Within r2SCAN + T-matrix and Boltzmann transport, interstitial Cu in α-Al2O3 (space group R-3c) (charge +1, no free-carrier scattering, averaged over directions) (remark: this method missed its lab check on dopants that give free carriers; the defect's scattering is probably a little low; rough, as an atom is too loosely held to be harmonic) is found to have a κ_lat(300 K) at a defect concentration of 1×10¹⁷ cm⁻³ of 39.5 W/mK, a κ_L at room temperature with 1 × 10¹⁸ defects/cm³ of 39.4 W/mK, a lattice heat conductivity for 1 × 10¹⁹ defects per cubic centimeter at room temperature of 38.0 W/mK, a lattice heat conductivity for 1 × 10²⁰ defects per cubic centimetre at room temperature of 30.0 W/mK and a k_L (300 K, defect conc. 1e21 cm⁻³) of 14.6 W/mK.
Within ωB97M-V/C-PCM//B3LYP-D4, In–O bond scission in aqueous In(OH)2(H2O)-OIn(OH)2(H2O), a molecular model of In2O3, by H2O with the aid of NH3 (3 extra explicit H2O, [etchant] = 1 M, hydrolysis pathway) (remark: this method missed its lab check; the change with temperature is unreliable; the metal has fewer neighbors than in many solids, so may react far more easily than its film; the metal may hold too few waters; ωB97M-V's barriers on metals are below measured ones; forms with a further bridge, which can be much lower, were left out) is found to have a common logarithm of the transition-state theory (TST) rate per bond per second in 1 molar etchant at 80 °C of 6.5.
Within transition-state theory on r2SCAN+rVV10, the reaction O-H* + SiMe3(NMe2) → O-SiMe3* + HNMe2 (SiMe3(NMe2) = (dimethylamino)trimethylsilane) on hydroxylated rutile SnO2(110), with 4.7 terminal OH and 4.7 bridging OH per nm² (1.29 nm² surface unit cell, gas-phase pressure of 10 Pa) (remark: this method missed its lab check on sticking probabilities; a lower path may exist; a lower, reacted state exists; sensitive to the slab's thickness) is found to have a log10 of the net turnover frequency in s⁻¹ at 150 °C, neglecting competing reactions of -3.4, a log10 of the net turnover frequency in s⁻¹ at 250 °C, neglecting competing reactions of -3.2, a log10 of the net turnover frequency in s⁻¹ at 350 °C, neglecting competing reactions of -3.0 and a log10 of the net turnover frequency in s⁻¹ at 450 °C, neglecting competing reactions of -2.9.
Within BEEF-vdW on rev-vdW-DF2 geometries, an ordered monolayer of the alkyne C6H10 (Si-H* + R-C≡CH → Si-CH=CHR*, R = butyl) on Si(111):H (1 H per topmost Si) (2-molecule cell, 3.91 molecules/nm²) (remark: not checked against measurements) is found to have a SAM formation energy per molecule vs the unfunctionalized surface and gas-phase precursor (negative if exothermic) of -2.14 eV.
the Mg + Ge system (two neutral atoms in free space) (lowest-energy state found, with respect to the isolated atoms) was studied in scalar-relativistic r2SCAN (remark: not checked against measurements), where its interaction energy at a separation of 1.8 Å equals 2.510 eV, its interaction energy at a separation of 2 Å equals 0.275 eV, its interaction energy at a separation of 2.2 Å equals -0.792 eV and its interaction energy at a separation of 2.4 Å equals -1.205 eV.
The reaction Ru(tmm)(CO)3 → C7H5O3Ru* + H* (by C-H scission; Ru(tmm)(CO)3 = tricarbonyl(trimethylenemethane)ruthenium) at a full inhibitor layer of acetylacetone (enol) (bound by Hacac → C5H7O2* + ½ H2; 2.7 per nm²) on clean tungsten (110) surface (in-plane cell area 1.48 nm²) was studied in r2SCAN+rVV10 (remark: not checked against measurements; the top may be a constrained point on the way into the layer), where its energy of the transition state with respect to the separated reactants equals 2.21 eV and its ΔE_TS, inhibited minus uninhibited surface, each at its best site equals 7.99 eV.
GaN:Zr with compensating cation vacancies, layered hexagonal with the layers fixed flat, cation-site fractions 18.8% Zr and 6.25% vacant (fully relaxed, single Ga36Zr9N48 SQS) was studied in HSE06 on r2SCAN+rVV10 geometries (remark: this method missed its lab check), where its theoretical bandgap energy (counting any defect levels) equals 2.73 eV.
A nearest-neighbor H_i–H_i pair in beta-silicon nitride (space group P6_3/m, #176) (charge 0, atom: Si with 4 N at 1.73 to 1.74 Å, 3.7 Å from the defect) was studied in PBEsol ΔSCF on r2SCAN geometries (remark: such values missed their lab check; the frozen core may make Si's shifts 10 to 20% too large), where its Si 2p binding energy shift with respect to the pristine bulk equals 0.02 eV.
Within r2SCAN meta-GGA, Sn4Ni3 (space group C2/m, #12) (r²SCAN geometry, b < c < a setting) is found to have a Fermi velocity averaged over the Fermi surface of 6.93 ×10⁵ m/s.
Within r2SCAN with half a core hole, an O atom (neighbours Ga at 1.92 Å (which has 4 O), Zn at 2.08 Å (4 O), Zn at 2.08 Å (4 O), In at 2.18 Å (5 O)) in am-InGaZnO4 (pristine structure from quench run 4, 1 eV line broadening, absolute energy scale set by the measured peak of ZnO) (remark: not checked against measurements; a learned potential made the glass) is found to have an absorption cross-section at the only O K-edge peak of 1.41 Mb.
Within PBE0-D3(BJ), gaseous ZrMe(OMe)3 is found to have a dipole moment of 1.97 D, a HOMO energy, E_HOMO of -6.93 eV, a theoretical HOMO/LUMO gap, ΔE_H-L of 6.59 eV, a zero-point vibrational energy of 415.6 kJ mol⁻¹, a S°(298 K) of 506 J/(mol K) and an ω of the strongest IR band (harmonic) of 1209 cm⁻¹.
the reaction Ru(Me-amd)2* + H* → Ru(Me-amd)* + HMe-amd* on Ru/Si-terminated CsCl-type RuSi(110) (HMe-amd: N,N'-dimethylacetamidine, Me-amd: N,N'-dimethylacetamidinate) was studied in optB88-vdW//rev-vdW-DF2 (remark: this method puts whole depositions too far uphill), where its reaction energy with each species adsorbed separately equals 0.99 eV.
Within RPBE//rev-vdW-DF2, the reaction Mo(NH2)F2* → Mo(NH2)F* + F* on Mo/N-terminated β-Mo2N(001) is found to have an activation barrier relative to the adsorbed reactant of 0.53 eV.
Within PBEsol + Boltzmann transport with a constant mean free path, GaNiY (space group Pnma, #62) (structure optimized with r2SCAN, axes chosen so that c > a > b) (remark: the same calculation in r2SCAN missed its lab check) is found to have a 1/(e·abs(mean R_H)) at 295 K of 2.44 ×10²² cm⁻³ and a μ_H(295 K) per nm of mean free path of 1.62 cm²/Vs.
Within GGA-PBEsol, La-doped monoclinic Hf0.5Zr0.5O2 (P21/c) with La on 18.8% of cation sites and charge-compensating vacancies on 4.69% of O sites (fully relaxed, single Hf13Zr13La6O61 SQS) (remark: the monoclinic phase is strongly distorted) is found to have a tr(ε^S)/3 (static, relative) of 20.9, a minimum principal static dielectric constant (clamped, constant strain) of 18.2, an intermediate principal static dielectric constant (strain-clamped) of 21.2 and a maximum principal static dielectric constant, strain-clamped of 23.4.
Within rev-vdW-DF2, a 5-atom Pd cluster on graphene (lowest form found, unreacted with the surface) (remark: the same calculation in r2SCAN+rVV10 missed its lab check) is found to have an E_b = [n E_adatom/slab − E_cluster/slab − (n − 1) E_slab]/n of 0.86 eV, an energy to remove one atom from the cluster as an isolated adatom of 1.35 eV, a formation energy per metal atom (reference: bulk metal) of 1.85 eV, a per-atom atomization energy of the supported cluster, to free atoms and the bare surface of 2.18 eV and an E_3 + E_2 − E_N (adsorbed clusters, N the total number of atoms) of 2.38 eV.
The reaction WCl5 → WCl4* + Cl* on bare Cu(111) (0.88 nm² cell, gas at 10 Pa) was studied in transition-state theory on rev-vdW-DF2//r2SCAN+rVV10 (remark: this method missed its lab check on sticking probabilities; the product can fall back, so it assumes a further step that takes 1 s), where its log10 of the net turnover frequency in s⁻¹ at 150 °C, neglecting competing reactions equals 2.9, its log10 of the net turnover frequency in s⁻¹ at 250 °C, neglecting competing reactions equals 2.4, its log10 of the net turnover frequency in s⁻¹ at 350 °C, neglecting competing reactions equals 2.0 and its log10 of the net turnover frequency in s⁻¹ at 450 °C, neglecting competing reactions equals 0.8.
An ordered alloy with Al substituting for 1 of 2 Ga atoms in gallium nitride (space group P6_3mc, #186) (B4 parent lattice, cell formula GaAlN2, cell symmetry P3m1, total charge 0, complete (0001) planes of Al, [0001] tensile test under uniaxial stress conditions) was studied in HSE06 on r2SCAN geometries (remark: not checked against measurements; earlier instabilities weren't tested), where its estimated ideal tensile strength σ_ideal at the r2SCAN peak-stress strain equals 38.4 GPa.
Within B2GP-PLYP-D3(BJ)//ωB97X-D3(BJ), the gas-phase dissociative ionization e⁻ + PtMe(cod) → PtMe + cod⁺ + 2 e⁻ (cod: 1,5-cyclooctadiene) (remark: not checked against measurements) is found to have a 0 K thermochemical limit for the reaction of 10.90 eV.
Within rev-vdW-DF2, CH3CH(CH2)NCHCNC(CH2)CH2 adsorbed on Ni(111) (remark: this method missed its lab check) is found to have a formation energy w.r.t. CH4(g) + NH3(g) + H2(g) of 8.01 eV.
Within CCSD(T)//PBE0-D3(BJ), the gas-phase reaction RuCp(allyl)(CO) → Ru(allyl)(CO) + Cp (remark: not checked against measurements) is found to have a DH_298 (bond dissociation enthalpy) of 456.8 kJ mol⁻¹.
The reaction O-H* + HfCl4 → O-HfCl3* + HCl at a full inhibitor layer of aniline (bound by aniline + OH* → C6H6N* + H2O; 4.2 per nm²) on amorphous HfO2 with 6.7×10¹⁴ OH/cm² (1.19 nm² surface unit cell, gas-phase pressure of 10 Pa) was studied in transition-state theory on rev-vdW-DF2//r2SCAN+rVV10 (remark: not checked against measurements; one patch of a glass that a learned potential made; with estimated vibrations), where its log10 of the net turnover frequency in s⁻¹ at 150 °C, neglecting competing reactions equals -11.7, its log10 of the net turnover frequency in s⁻¹ at 250 °C, neglecting competing reactions equals -9.9 and its log10 of the net turnover frequency in s⁻¹ at 350 °C, neglecting competing reactions equals -8.6.
Al–H bond scission of AlH* to Al* + H* over Co(0001) was studied in harmonic transition-state theory on r2SCAN+rVV10//rev-vdW-DF2 (remark: the same calculation in rev-vdW-DF2 missed its lab check on barriers; the saddle is mainly another motion than the bond's breaking), where its log10 of the forward rate constant in s⁻¹ at 200 °C equals 5.5, its log10 of the forward rate constant in s⁻¹ at 300 °C equals 6.8, its log10 of the forward rate constant in s⁻¹ at 400 °C equals 7.7 and its log10 of the reverse rate constant in s⁻¹ at 300 °C, per site at unit coverages equals 7.8.
Within r2SCAN ΔSCF on r2SCAN+rVV10 geometries, a C atom (in C6H18HfN3; bonded to 3 H and N; C-N 1.47 Å; one of 5 alike) of the adsorbed product of the step Hf(NMe2)4 → Hf(NMe2)3* + NMe2* on adsorbate-free Ir(111) (surface coverage 0.98 nm⁻²) (remark: not checked against measurements; the product may have lower forms) is found to have a work-function-corrected C 1s BE shift (adsorbate-free surface Φ added) relative to C bonded to 3 H and N in gas-phase TDMAHf of -0.13 eV, an initial-state contribution to the C 1s core-level shift relative to C bonded to 3 H and N in gas-phase Hf(NMe2)4, with the work function of the adsorbate-free surface added of 2.21 eV and a final-state (screening) part of the C 1s shift (relative to C bonded to 3 H and N in gaseous Hf(NMe2)4, after adding the adsorbate-free surface's work function) of -2.34 eV.
Within CCSD(T)//PBE0-D3(BJ), the gas-phase reaction AlH2(NEt2) → AlH2 + NEt2 (remark: not checked against measurements) is found to have a DH_298 (bond dissociation enthalpy) of 397.8 kJ mol⁻¹.
C2 adsorbed on Co/Si-terminated CoSi(100) was studied in rev-vdW-DF2 (remark: this method missed its lab check), where its E_form using CH4 gas and H2 gas as references equals 3.94 eV.
An Os_Zr center in monoclinic zirconia (total magnetic moment 2 μB for q = +2 and 3 μB for q = +1) was studied in HISS (remark: a lower electronic state was found; the carrier changes its orbital on the way; such barriers missed their lab check, and real ones can be far lower), where its Marcus barrier for conduction-band electron capture by the +2 charge state equals 1.28 eV.
6-atom Au cluster on clean W2N(001) in the tetragonal β-Mo2N structure type (no chemical reaction with the support) was studied in r2SCAN+rVV10 (remark: this method missed its lab check; the slab's magnetism may be an artefact; the surface is metastable, as it has a lower form; the flat form isn't level), where its energy of the heaped or upright form less the flat-lying form equals 1.73 eV.
Within optB88-vdW//rev-vdW-DF2, the reaction Mo((CH3)3CN)2(N(CH3)2)2(g) + NH3(g) → Mo(s) + 5 HCN(g) + 7 CH4(g) (remark: this method missed its lab check, putting depositions too far uphill) is found to have an electronic contribution to the reaction energy of 5.36 eV, a ΔG_rxn (200 °C, each gas at 1 bar) of -2.61 eV, a ΔG_rxn (300 °C, each gas at 1 bar) of -4.08 eV and a ΔG_rxn (400 °C, each gas at 1 bar) of -5.53 eV.
the S⁺ + Hf + 2e⁻ channel in the electron ionization of gas-phase HfS was studied in B2GP-PLYP-D3(BJ)//ωB97X-D3(BJ) (remark: not checked against measurements; includes a large, rough spin-orbit shift; an atom's spin-orbit lowering may be too small), where its 0 K thermochemical limit for the reaction equals 16.36 eV.
A Hf atom (in C6H20Hf2N3O3; bonded to 3 O, and to 2 O of the surface) of the adsorbed product of the step Hf-O-H* + Hf(NMe2)4 → Hf-O-Hf(NMe2)3* + HNMe2 (earlier: HfCl4 binds at O-H and loses Cl as HCl, then H2O replaces the grafted group's Cl with OH, releasing HCl (three times)) on α-cristobalite SiO2(101) with 4.9 Q³ silanols/nm² (surface coverage 0.61 nm⁻²) was studied in r2SCAN+rVV10 (remark: the product may have lower forms), where its d_min(Hf–O) equals 1.92 Å, its largest bonded Hf–O distance equals 2.03 Å, its shortest adsorbate–surface Hf–O distance equals 1.96 Å, its max. Hf-O bond length (adsorbate-substrate) equals 2.29 Å and its vertical offset Δz from the highest non-H atom of the pre-adsorption surface equals 1.2 Å.
Within r2SCAN + Landauer transport, Zn solutes at the symmetric Σ11 (113)[1-10] tilt boundary in fcc Rh (taking the place of rhodium atoms, 2.78 solute atoms per square nanometre) (remark: this method missed its lab check on pure metals' clean boundaries; may not be converged) is found to have an additional specific resistance due to the solute of 0.122 fΩ m², an AR of 0.316 fΩ m², a R̄ of 42.7 % and an area-normalised Landauer conductance, G/A of 1.353 ×10¹⁵ S/m².